Computed values

Compound; Symmetry; System; Theory; Remark; Workfunction [eV]; observed
(001)-oriented CmAs surface; Fm3̄m, cubic; 11.6 Å thick layer; r2SCAN meta-GGA; -; 3.8; -
KBiTe2; R-3m; (10-10) surface, 5.2 Å film; r2SCAN meta-GGA; -; 4.8; -
Cr2O3; -; (010) film, about 8 Å thick, with V for the outermost Cr; DFT (PBEsol); -; 4.0; -
(100)-oriented BaIrPtGa₂ surface; P4/nmm, tetragonal; 6.6 Å thick layer; r2SCAN meta-GGA; -; 3.5; -
(100)-oriented Sc₂Al₃Ge₂ surface; C2/m, monoclinic; 9.6 Å thick layer; r2SCAN meta-GGA; -; 4.0; -
(111)-oriented ordered W₀.₅Mo₀.₅ surface; Fd3̄m, cubic; 10.9 Å thick layer; HSE06 hybrid DFT; -; 4.1; -
(112̄0)-oriented BaPdCuGa surface; R3m, rhombohedral; 6.6 Å thick layer; WC; -; 2.9; -
NbNiSi; P4/nmm; (100) surface, 7.1 Å film; DFT-LDA; -; 4.6; -
Zr5Ru; P4/mmm; (110) surface, 4.6 Å film; DFT (PBEsol); -; 3.9; -
YPd3Au4; Immm; (100) surface, 9.9 Å film; vdW-DF-cx; -; 4.4; -
(110)-oriented VRuCoGa surface; F4̄3m, cubic; 6.2 Å thick layer; WC; -; 4.6; -
Te (tellurium); Pm3̄m, cubic; (001) surface plane, 6.5 Å thick layer; r2SCAN+SOC; -; 4.8; Te (P3121): work function = 4.7 eV (contact potential)
(001)-oriented Ba₂Pb surface; Pnma, orthorhombic; 15.9 Å thick layer; SG4; -; 2.6; -
(101̄1)-oriented Ag₂Cu₂In surface; R3̄m, rhombohedral; 5.0 Å thick layer; HSE06 hybrid DFT; -; 4.1; -
(110)-oriented Nb₂RuTe₄ surface; C2/m, monoclinic; 7.1 Å thick layer; r2SCAN meta-GGA; -; 4.8; -
BaGa2Si2; Cmcm; (100) surface, 8.5 Å film; r2SCAN+SOC; -; 3.3; -
Cu₂SnS₃ (dicopper tin trisulfide); Fdd2, orthorhombic; (010) surface plane, 5.7 Å thick layer; DFT (PBEsol); -; 5.0; -
(100)-oriented Ca₃Mg₂Ga surface; Cmmm, orthorhombic; 8.0 Å thick layer; HSE06 hybrid DFT; -; 3.2; -
(111)-oriented Pd₆Ag₂B surface; Fm3̄m, cubic; 13.9 Å thick layer; HSE12s; -; 4.7; -
(101̄0)-oriented YbZnSn surface; P6₃mc, hexagonal; 15.9 Å thick layer; r2SCAN meta-GGA; -; 4.5; -
(101)-oriented BaAl₂Ge₂ surface; I4/mmm, tetragonal; 16.1 Å thick layer; DFT-LDA; -; 4.2; -
(110)-oriented Au₂GaSb surface; I4̄2d, tetragonal; 6.4 Å thick layer; r2SCAN meta-GGA; doubtful: the cell's symmetry or starting geometry may have kept it from a lower structure; 4.7; -
MnNiGe; Pnma; (001) surface, 10.5 Å film; DFT (PBEsol); -; 4.4; -
Sr3Bi2O; Cmcm; (110) surface, 11.3 Å film; r2SCAN meta-GGA; -; 2.1; -
Ti2SnN; P63/mmc; (11-20) surface, 7.8 Å film; DFT (PBEsol); -; 3.7; -
(101̄1)-oriented Ag₃Al₄ surface; R3̄m, rhombohedral; 7.6 Å thick layer; DFT (PBEsol); -; 4.3; -
(101)-oriented Ti₄FeNi surface; P4/mmm, tetragonal; 11.3 Å thick layer; OFR2; -; 3.3; -
(101)-oriented Zr₃Pd₂Al surface; P4/mmm, tetragonal; 11.7 Å thick layer; v2-sregTM; -; 3.9; -
Ti4WGe3; I4/mcm; (101) surface, 9.0 Å film; DFT (PBEsol); -; 4.0; -
HfTa2C2; Immm; (010) surface, 4.3 Å film; WC; -; 3.3; -
IrRhZn₄Si₂; -; (112̄0) slab, thickness of about 8 Å, with substitution of the outermost Ir by Ru; r2SCAN meta-GGA; -; 4.8; -
YScAgCu; -; (110) slab, thickness: approx. 10 Å; DFT-LDA; -; 3.5; -